Within vdW-DF-cx, W₄Mo₃ [Fmmm] (remark: doubtful: it includes the strain energy of another functional's geometry) is found to have a heat of formation of 0.00 eV/atom.
Li₂GeWO₆ [P4/m] was studied in r2SCAN+rVV10, where its calculated bandgap equals 2.18 eV.
hexagonal tripotassium antimonide (at p = 1.5 GPa) was studied in DFT (r2SCAN) (remark: without LO-TO splitting), where its top zone-centre optical mode equals 153 cm^-1.
YAlN₂ [Pm] was studied in HSEsol, where its calculated direct gap Eg,dir equals 2.017 eV.